First-principles data

[r²SCAN] Mo atom inserted into amorphous Al₃O₃N, net charge 0, mean of per-cell minimum-energy sites (remark: not checked against measurements; a learned potential made the glass): insertion energy relative to bulk Mo = 4.25 eV, solution energy relative to a free Mo atom = -1.37 eV
[DD-PBE0 on r2SCAN geometries] Rh atom inserted into amorphous CaMgSi₂O₆, +2 charge state, Fermi level at the middle of the gap, averaged over supercells using the most stable site in each (remark: not checked against measurements; a learned potential made the glass): solution energy relative to a free Rh atom = -2.60 eV
[optB86b-vdW on r2SCAN geometries] columbium carbide in Fm-3m, substitutional Sb impurity at the Nb site (SbNb) (remark: not checked against measurements): Sb impurity formation energy, referenced to bulk Sb and bulk Nb = 5.97 eV
[PBEsol on rescaled r2SCAN geometries] OsAl in Pm-3m, I trapped at a vacancy of Al, I next to 8 Os and 6 Al, including the vacancy's formation, I taken from I2 gas, removed Al referred to the pure element (remark: not checked against measurements): solution energy without ZPE correction = 4.07 eV, impurity solution energy after r2SCAN zero-point correction = 4.10 eV